First-principles data

According to LDA, In6AlP2As5 in Cm, no. 8 (remark: doubtful: it includes the strain energy of another functional's geometry) has a ΔH_f of -0.2 eV/atom.
According to r2SCAN, MgGeAs2 in Pna2_1, no. 33 has a ΔH_f of -0.4 eV/atom.
At the PBEsol level, Ge2ZrSiO6 in P4/mmm, no. 123 shows a ΔH_f of -1.9 eV/atom.
At the LDA level, Sr2PbTiO6 in P4/mmm, no. 123 (remark: doubtful: it includes the strain energy of another functional's geometry) shows a ΔH_f of -2.7 eV/atom.
According to MACE-MPA-0 (machine-learned potential), YHO2 in Pnma, no. 62 has a ΔH_f of -2.8 eV/atom.
According to PET-OMat-S (machine-learned potential), Mg2Sn3S4Se in Imm2, no. 44 has a ΔH_f of -0.7 eV/atom.
At the LDA level, NbCoAl2 in P4/mmm (spins ferromagnetic) (remark: doubtful: it includes the strain energy of another functional's geometry) shows a ΔH_f of -0.3 eV/atom.
At the PW91 level, Co2AlSi2 in P-3m1, no. 164 shows a ΔH_f of -0.5 eV/atom.
According to MACE-MPA-0+D3(BJ) (machine-learned potential), InGaAl2P4 in Pmm2 has a ΔH_f of -0.4 eV/atom.
According to MACE-MPA-0 (machine-learned potential), Sc2AlGaSb4 in P3m1, no. 156 has a ΔH_f of -0.2 eV/atom.
At the PET-OMat-S (machine-learned potential) level, LiCu4PBi2 in P4/mmm, no. 123 shows a ΔH_f of 0.0 eV/atom.
At the PBEsol level, Cs2TaNbO6 in Pmm2 shows a ΔH_f of -2.6 eV/atom.